Computed values

## NaSbF$_6$ (sodium antimony hexafluoride) (Fm$\bar{3}$m), under uniaxial strain of +1.6% in the [110] direction, other dimensions fixed
GGA-PBEsol results
E$_{strain}$: 0.313 meV/atom
uniaxial stress (+ tensile, − compressive): 0.465 GPa

## Al2 La1 Lu1 O6 (I$\bar{4}$2m), under uniaxial strain of +1% in the [110] direction
MACE-MPA-0 (machine-learned potential) results
E$_{strain}$: 0.763 meV/atom
uniaxial stress (+ tensile, − compressive): 2.278 GPa